First-principles data

## IrLa2 [P-3m1]
r²SCAN results
density of states within about 0.2 eV of the Fermi energy: 0.730 states/eV per atom
Fermi-surface average of v_F: 4.177 10⁵ m/s

## CoIr4, film with its surfaces parallel to the (0001) planes, about 11 Å thick ({111} on the underlying cubic axes), with Pt for the outermost Ir
r²SCAN results
WF: 5.67 eV